{"formula": "In4Ga2Sb3As3", "sg": "P-4m2", "xc": "DFT-r2SCAN", "bulk modulus B_0 [GPa]": 52}
{"formula": "FeIrPt6", "sg": "I4/mmm", "case": "+2% biaxial strain in the (001) plane", "xc": "DFT-r2SCAN", "D(E) averaged from about 0.2 eV below to about 0.2 eV above E_F [states/eV per atom]": 0.784, "spin polarisation near the Fermi level [%]": 11.47, "largest atomic spin magnetic moment [Bohr magnetons]": 3.509, "E_strained − E_unstrained [meV/atom]": 12.89, "mean in-plane stress σ_∥ (positive = tensile) [GPa]": 6.553}